Relaxed structures from a DFT study of SiHCl2 adsorbed on Si-terminated Mo3Si(110) precovered with 14.8 F per nm²

They can include metastable forms and reference structures, such as a clean host or a free molecule. Learned potentials proposed many of the starting structures, and made any amorphous part.

A slab (Cl2F20HMo48Si25), relaxed in rev-vdW-DF2 with the first 32 atoms held:
96
Lattice="11.9807 0 0 -3.9936 11.2955 0 0 0 22.5" pbc="T T F"
Si 5.99 0 6
Si 9.984 1.412 6
Si 1.997 2.824 6
Si 5.99 4.236 6
Si -1.997 5.648 6
Si 1.997 7.06 6
Si 5.99 8.472 6
Si -1.997 9.884 6
Mo 0.499 0.706 6.865
Mo 3.494 0.706 6.865
Mo -0.499 3.53 6.865
Mo 8.486 3.53 6.865
Mo 4.493 6.354 6.865
Mo 7.488 6.354 6.865
Mo 0.499 9.178 6.865
Mo 3.494 9.178 6.865
Mo 7.987 0.706 7.729
Mo 5.99 2.118 7.729
Mo 3.994 3.53 7.729
Mo 1.997 4.942 7.729
Mo 0 6.354 7.729
Mo -1.997 7.766 7.729
Mo 7.987 9.178 7.729
Mo 5.99 10.589 7.729
Mo 1.498 2.118 8.594
Mo 10.483 2.118 8.594
Mo 6.489 4.942 8.594
Mo 9.485 4.942 8.594
Mo 2.496 7.766 8.594
Mo 5.491 7.766 8.594
Mo -1.498 10.589 8.594
Mo 1.498 10.589 8.594
Si 11.971 0.005 9.436
Si 3.998 1.425 9.417
Si 7.976 2.824 9.422
Si 0.015 4.233 9.415
Si 3.977 5.63 9.415
Si -0.01 8.457 9.418
Si 4.003 9.9 9.41
Si 8.001 7.049 9.453
Mo -2.525 9.133 10.31
Mo 6.511 9.227 10.339
Mo 9.434 0.654 10.39
Mo 6.529 0.77 10.394
Mo 5.446 3.474 10.393
Mo 2.531 3.586 10.393
Mo 1.462 6.279 10.378
Mo -1.456 6.397 10.375
Mo 9.988 3.547 11.042
Mo 5.965 6.355 11.044
Mo 1.992 9.19 11.008
Mo 2 0.698 11.1
Mo 3.971 7.764 11.122
Mo 0.03 10.581 11.124
Mo -0.007 2.116 11.164
Mo 7.963 4.939 11.21
Mo 4.296 1.982 11.967
Mo 7.691 2.224 11.969
Mo 0.329 4.838 11.969
Mo 3.68 5.073 11.991
Mo -0.4 7.842 12.009
Mo 8.354 7.764 11.988
Mo 4.352 10.447 11.971
Mo 7.637 10.617 11.977
Si -1.959 9.868 12.8
Si 5.981 8.309 12.901
Si 9.544 5.457 13.138
Si 1.602 2.492 13.16
Si 10.669 1.74 13.307
Si 2.769 7.528 13.328
Si 1.348 10.936 13.254
Si 6.731 4.606 13.416
F -0.802 6.01 13.532
F 9.018 1.478 13.64
F 3.205 3.029 13.583
F 1.109 7.572 13.643
F 5.073 4.614 13.684
F 5.345 9.731 13.739
F 2.994 11.078 13.666
F 1.046 3.987 13.844
F 11.098 0.202 13.895
F 4.993 1.189 13.896
F 6.911 2.97 13.881
F 2.918 5.945 13.91
F 8.967 6.869 13.919
F 5.841 7.449 14.274
F 9.508 4.481 14.41
F 1.507 1.564 14.476
F 3.218 8.332 14.632
F 0.913 10.122 14.57
F 10.997 2.513 14.665
F 7.1 5.249 14.826
Si -1.924 9.733 15.23
H -1.358 10.956 15.845
Cl 8.11 9.495 15.853
Cl -0.906 8.097 15.954

A slab (Cl2F20HMo48Si25), relaxed in rev-vdW-DF2 with the first 32 atoms held:
96
Lattice="11.9807 0 0 -3.9936 11.2955 0 0 0 22.5" pbc="T T F"
Si 5.99 0 6
Si 9.984 1.412 6
Si 1.997 2.824 6
Si 5.99 4.236 6
Si -1.997 5.648 6
Si 1.997 7.06 6
Si 5.99 8.472 6
Si -1.997 9.884 6
Mo 0.499 0.706 6.865
Mo 3.494 0.706 6.865
Mo -0.499 3.53 6.865
Mo 8.486 3.53 6.865
Mo 4.493 6.354 6.865
Mo 7.488 6.354 6.865
Mo 0.499 9.178 6.865
Mo 3.494 9.178 6.865
Mo 7.987 0.706 7.729
Mo 5.99 2.118 7.729
Mo 3.994 3.53 7.729
Mo 1.997 4.942 7.729
Mo 0 6.354 7.729
Mo -1.997 7.766 7.729
Mo 7.987 9.178 7.729
Mo 5.99 10.589 7.729
Mo 1.498 2.118 8.594
Mo 10.483 2.118 8.594
Mo 6.489 4.942 8.594
Mo 9.485 4.942 8.594
Mo 2.496 7.766 8.594
Mo 5.491 7.766 8.594
Mo -1.498 10.589 8.594
Mo 1.498 10.589 8.594
Si 3.997 1.419 9.414
Si 7.984 2.795 9.41
Si -0.001 4.236 9.44
Si 3.963 5.633 9.416
Si 7.997 7.066 9.444
Si -0.024 8.442 9.425
Si 4.008 9.896 9.408
Si 7.973 11.273 9.395
Mo -2.533 9.13 10.306
Mo 9.416 0.641 10.403
Mo 6.531 0.764 10.396
Mo 5.423 3.455 10.399
Mo 2.51 3.58 10.406
Mo 1.446 6.279 10.374
Mo -1.458 6.398 10.434
Mo 6.516 9.204 10.382
Mo 7.921 4.907 11.03
Mo 2 9.188 11.016
Mo 1.982 0.733 11.109
Mo -0.067 2.093 11.068
Mo 9.969 3.548 11.136
Mo 5.968 6.259 11.08
Mo 3.992 7.76 11.116
Mo 0.013 10.602 11.111
Mo 7.608 10.716 11.945
Mo 4.37 1.932 11.984
Mo 7.622 2.289 11.982
Mo 0.432 4.797 12.03
Mo 3.553 5.121 11.996
Mo 8.426 7.723 11.959
Mo 4.349 10.41 11.988
Mo -0.364 7.931 12.077
Si -2.004 9.947 12.726
Si 2.067 7.363 12.877
Si 10.384 1.631 13.143
Si 6.225 4.773 13.223
Si 1.458 10.843 13.214
Si 1.756 1.944 13.316
Si 9.699 4.811 13.333
Si 5.321 7.951 13.288
F 9.12 6.373 13.62
F 5.447 1.179 13.729
F 8.774 1.399 13.703
F 1.196 3.459 13.743
F 2.215 5.76 13.659
F 6.97 7.994 13.655
F 3.052 10.734 13.748
F 10.844 0.07 13.841
F 6.719 3.229 13.75
F 4.633 4.498 13.806
F 3.307 2.333 13.885
F -0.729 5.114 13.926
F 5.139 9.532 13.861
F 2.331 8.081 14.31
F 10.9 2.398 14.461
F 6.765 5.519 14.532
F 1.323 1.11 14.631
F 9.061 4.159 14.645
F 4.791 7.194 14.594
F 0.794 10.316 14.583
Cl -0.623 7.816 14.683
Si -1.805 9.612 15.047
Cl 8.48 8.998 16.02
H -1.069 10.443 16.025

A slab (Cl2F20HMo48Si25), relaxed in rev-vdW-DF2 with the first 32 atoms held:
96
Lattice="11.9807 0 0 -3.9936 11.2955 0 0 0 22.5" pbc="T T F"
Si 5.99 0 6
Si 9.984 1.412 6
Si 1.997 2.824 6
Si 5.99 4.236 6
Si -1.997 5.648 6
Si 1.997 7.06 6
Si 5.99 8.472 6
Si -1.997 9.884 6
Mo 0.499 0.706 6.865
Mo 3.494 0.706 6.865
Mo -0.499 3.53 6.865
Mo 8.486 3.53 6.865
Mo 4.493 6.354 6.865
Mo 7.488 6.354 6.865
Mo 0.499 9.178 6.865
Mo 3.494 9.178 6.865
Mo 7.987 0.706 7.729
Mo 5.99 2.118 7.729
Mo 3.994 3.53 7.729
Mo 1.997 4.942 7.729
Mo 0 6.354 7.729
Mo -1.997 7.766 7.729
Mo 7.987 9.178 7.729
Mo 5.99 10.589 7.729
Mo 1.498 2.118 8.594
Mo 10.483 2.118 8.594
Mo 6.489 4.942 8.594
Mo 9.485 4.942 8.594
Mo 2.496 7.766 8.594
Mo 5.491 7.766 8.594
Mo -1.498 10.589 8.594
Mo 1.498 10.589 8.594
Si 3.996 1.441 9.421
Si 7.975 2.832 9.428
Si 0.007 4.258 9.414
Si 3.964 5.636 9.414
Si 8.007 7.068 9.406
Si 0.021 8.432 9.42
Si 4 9.914 9.396
Si -3.992 11.294 9.455
Mo 6.53 9.217 10.314
Mo 9.48 0.66 10.381
Mo 6.54 0.792 10.387
Mo 5.467 3.476 10.406
Mo 2.573 3.593 10.419
Mo 1.433 6.262 10.425
Mo -1.452 6.41 10.406
Mo -2.534 9.136 10.377
Mo 0.009 10.592 11.015
Mo 0.074 2.159 11.063
Mo 9.987 3.487 11.112
Mo 8.015 4.957 11.112
Mo 5.991 6.35 11.079
Mo 4.021 7.787 11.054
Mo 2.019 9.254 11.134
Mo 2.01 0.694 11.155
Mo 4.436 1.9 11.985
Mo 7.563 2.282 12
Mo 0.331 4.683 12.027
Mo 3.678 5.155 12
Mo 8.347 7.644 11.965
Mo -0.458 8.007 11.975
Mo 4.46 10.393 11.952
Mo 7.512 10.637 11.991
Si 2.009 7.223 12.684
Si 5.959 8.431 12.812
Si 1.724 2.381 13.196
Si 6.267 4.839 13.196
Si 9.461 5.323 13.209
Si 10.206 2.173 13.284
Si 1.995 10.521 13.324
Si -1.77 10.563 13.294
F 10.688 0.591 13.617
F 5.568 0.83 13.683
F -0.898 5.482 13.716
F -1.38 8.935 13.681
F 3.332 2.453 13.798
F 6.62 3.274 13.765
F 1.425 3.985 13.788
F 4.656 4.573 13.791
F 2.813 6.265 13.812
F 0.743 7.452 13.803
F 8.646 1.818 13.871
F 9.086 6.897 13.871
F -3.307 10.311 13.937
F 3.597 10.703 13.941
F 1.116 1.658 14.495
F 8.96 4.534 14.517
F 6.671 5.683 14.508
F 10.829 2.837 14.596
F 1.403 9.835 14.64
F -0.982 11.152 14.557
Si 6.066 8.403 15.242
H 7.344 7.809 15.702
Cl 5.999 10.31 16.01
Cl 4.466 7.4 16.052

A slab (Cl2F20HMo48Si25), relaxed in rev-vdW-DF2 with the first 32 atoms held:
96
Lattice="11.9807 0 0 -3.9936 11.2955 0 0 0 22.5" pbc="T T F"
Si 5.99 0 6
Si 9.984 1.412 6
Si 1.997 2.824 6
Si 5.99 4.236 6
Si -1.997 5.648 6
Si 1.997 7.06 6
Si 5.99 8.472 6
Si -1.997 9.884 6
Mo 0.499 0.706 6.865
Mo 3.494 0.706 6.865
Mo -0.499 3.53 6.865
Mo 8.486 3.53 6.865
Mo 4.493 6.354 6.865
Mo 7.488 6.354 6.865
Mo 0.499 9.178 6.865
Mo 3.494 9.178 6.865
Mo 7.987 0.706 7.729
Mo 5.99 2.118 7.729
Mo 3.994 3.53 7.729
Mo 1.997 4.942 7.729
Mo 0 6.354 7.729
Mo -1.997 7.766 7.729
Mo 7.987 9.178 7.729
Mo 5.99 10.589 7.729
Mo 1.498 2.118 8.594
Mo 10.483 2.118 8.594
Mo 6.489 4.942 8.594
Mo 9.485 4.942 8.594
Mo 2.496 7.766 8.594
Mo 5.491 7.766 8.594
Mo -1.498 10.589 8.594
Mo 1.498 10.589 8.594
Si 4.004 1.444 9.404
Si 7.972 2.828 9.431
Si -0.005 4.252 9.426
Si 3.987 5.616 9.402
Si 7.971 7.079 9.449
Si -0.002 8.45 9.4
Si 3.998 9.896 9.411
Si 7.981 11.267 9.43
Mo -2.525 9.118 10.34
Mo 9.46 0.633 10.402
Mo 6.547 0.779 10.388
Mo 5.463 3.472 10.407
Mo 2.531 3.574 10.393
Mo 1.46 6.283 10.36
Mo -1.484 6.404 10.4
Mo 6.523 9.225 10.397
Mo -0.036 2.114 11.047
Mo 3.973 7.733 11.048
Mo 0.039 10.639 11.033
Mo 1.965 0.731 11.135
Mo 9.973 3.476 11.085
Mo 8.049 4.989 11.126
Mo 5.991 6.307 11.13
Mo 2.001 9.164 11.115
Mo -0.401 7.965 11.943
Mo 4.415 1.887 11.977
Mo 7.563 2.292 11.998
Mo 0.454 4.817 11.986
Mo 3.539 5.149 11.961
Mo 4.4 10.372 11.979
Mo 7.639 10.647 12.046
Mo 8.374 7.828 12.088
Si -1.695 10.031 12.749
Si 5.752 8.267 12.82
Si 10.231 1.925 13.215
Si 6.087 4.949 13.249
Si 2.052 7.594 13.154
Si 1.787 10.713 13.185
Si 1.798 1.973 13.329
Si 9.445 5.254 13.28
F 5.634 1.072 13.641
F 2.128 5.899 13.563
F 8.055 9.342 13.644
F 10.59 0.33 13.721
F 6.545 3.392 13.706
F 1.286 3.534 13.698
F -0.881 5.292 13.696
F 8.642 1.763 13.837
F 3.392 10.746 13.843
F 3.375 2.268 13.902
F 4.485 4.701 13.868
F 9.208 6.819 13.891
F 0.484 7.617 13.912
F -1.62 10.123 14.352
F 10.868 2.637 14.499
F 2.887 8.045 14.456
F 1.075 10.163 14.51
F 1.214 1.227 14.614
F 8.951 4.452 14.575
F 6.607 5.697 14.576
Si 5.816 8.296 15.313
H 4.865 7.242 15.736
Cl 5.163 10.101 16.05
Cl 7.612 7.972 16.246

A slab (F20Mo48Si24), relaxed in rev-vdW-DF2 with the first 32 atoms held:
92
Lattice="11.9807 0 0 -3.9936 11.2955 0 0 0 22.5" pbc="T T F"
Si 5.99 0 6
Si 9.984 1.412 6
Si 1.997 2.824 6
Si 5.99 4.236 6
Si -1.997 5.648 6
Si 1.997 7.06 6
Si 5.99 8.472 6
Si -1.997 9.884 6
Mo 0.499 0.706 6.865
Mo 3.494 0.706 6.865
Mo -0.499 3.53 6.865
Mo 8.486 3.53 6.865
Mo 4.493 6.354 6.865
Mo 7.488 6.354 6.865
Mo 0.499 9.178 6.865
Mo 3.494 9.178 6.865
Mo 7.987 0.706 7.729
Mo 5.99 2.118 7.729
Mo 3.994 3.53 7.729
Mo 1.997 4.942 7.729
Mo 0 6.354 7.729
Mo -1.997 7.766 7.729
Mo 7.987 9.178 7.729
Mo 5.99 10.589 7.729
Mo 1.498 2.118 8.594
Mo 10.483 2.118 8.594
Mo 6.489 4.942 8.594
Mo 9.485 4.942 8.594
Mo 2.496 7.766 8.594
Mo 5.491 7.766 8.594
Mo -1.498 10.589 8.594
Mo 1.498 10.589 8.594
Si 4.01 1.427 9.411
Si 7.982 2.817 9.427
Si 0.005 4.237 9.425
Si 3.959 5.642 9.421
Si 7.986 7.046 9.44
Si -0.002 8.438 9.418
Si 4.012 9.892 9.415
Si 7.966 11.279 9.408
Mo -2.535 9.106 10.276
Mo 9.431 0.639 10.392
Mo 6.536 0.759 10.394
Mo 5.462 3.462 10.396
Mo 2.545 3.576 10.399
Mo 1.432 6.232 10.42
Mo -1.487 6.411 10.412
Mo 6.54 9.211 10.406
Mo 2.008 0.682 11.046
Mo 2.018 9.173 11.019
Mo 0.001 2.095 11.122
Mo 9.988 3.516 11.091
Mo 5.983 6.308 11.051
Mo 4.023 7.777 11.142
Mo 0.031 10.585 11.112
Mo 7.969 4.946 11.173
Mo 4.322 1.968 11.967
Mo 7.661 2.246 11.987
Mo 0.277 4.717 12.028
Mo 3.711 5.057 11.994
Mo 8.421 7.746 12.019
Mo -0.437 7.969 11.996
Mo 4.315 10.46 11.996
Mo 7.667 10.713 11.984
Si 2.083 7.1 12.694
Si -2.008 9.875 12.655
Si 10.341 1.633 13.115
Si 9.53 5.27 13.245
Si 1.451 2.283 13.264
Si 6.503 4.623 13.252
Si 5.282 8.039 13.338
Si 1.137 10.839 13.36
F 8.725 1.177 13.636
F 3.071 2.605 13.676
F 4.859 4.339 13.696
F -0.806 5.585 13.708
F 6.918 8.125 13.717
F 2.746 10.624 13.748
F 10.871 0.093 13.829
F 2.646 5.907 13.796
F 5.123 1.158 13.882
F 6.899 3.076 13.877
F 1.01 3.792 13.909
F 9.137 6.804 13.892
F 0.962 7.64 13.856
F 5.022 9.622 13.902
F 1.206 1.326 14.529
F 10.698 2.435 14.457
F 9.18 4.429 14.561
F 6.791 5.505 14.557
F 4.74 7.289 14.643
F 0.456 10.198 14.662
